{"formula": "freestanding (011)-oriented HfO₂ thin film 8 cation layers thick, cut from the ferroelectric orthorhombic Pca2_1 phase", "case": "polar axis c, at -1.5% biaxial strain, bare, faces named by its polarization as cut", "xc": "HSE06 on r2SCAN+rVV10 geometries", "remark": "not checked against measurements; the film left that phase as it relaxed, and what it became depends on the search; the k-mesh can miss a band edge", "ionisation energy of the positively polarised face [eV]": 6.75, "ionization energy (IE) at the face with negative polarization charge [eV]": 6.75, "Eea (positively polarised face) [eV]": 1.39, "χ (P⁻ surface) [eV]": 1.39, "calculated bandgap energy (counting any surface states) [eV]": 5.4}
{"formula": "isolated slab with 16 metal-atom layers built from bulk P21/c Hf₀.₅Zr₀.₅O₂ in the (110) orientation", "case": "Hf and Zr in alternate planes, bare", "xc": "r2SCAN+rVV10", "remark": "the same calculation in HSE06 missed its lab check; the k-mesh can miss a band edge", "bulk-referenced ionization potential on the side with the higher vacuum level [eV]": 6.24, "ionisation potential from the bulk valence band maximum at the lower-vacuum-level face [eV]": 6.07}
{"formula": "freestanding (110)-oriented ZrO₂ thin film 6 cation layers thick, cut from the ferroelectric orthorhombic Pca2_1 phase", "case": "polar axis c, bare", "xc": "r2SCAN+rVV10", "remark": "the same calculation in HSE06 missed its lab check; the k-mesh can miss a band edge", "ionization energy from the bulk VBM averaged over both surfaces [eV]": 6.12}